wurtzite ZnO in P63mc, Y on Zn's site, charge +1, no free-carrier scattering, averaged over directions by PBEsol (partly with r2SCAN force constants) + T-matrix and Boltzmann transport (remark: the same calculation in r2SCAN missed its lab check on dopants that give free carriers; the defect's scattering is probably a little low) → threshold defect concentration (lowering the lattice thermal conductivity at 300 K by 10%) 1.3e+19 cm⁻³, threshold defect concentration (lowering the lattice thermal conductivity at 300 K by 50%) 2.9e+20 cm⁻³
ZrCl4 adsorbed on α-cristobalite SiO2(101) with 2.4 OSiMe3 and 2.4 OH per nm², coverage 0.61 per nm², intact by HSE06-D3//r2SCAN+rVV10 (remark: not checked against measurements; distant slab atoms move, so it may depend on the cell's size; one of several forms of this termination) → adsorption energy (negative if bound) -1.11 eV